Calculated properties

PBEsol+DMFT run on VRe (P2_1/m) finished: calculated bandgap = 0.00 eV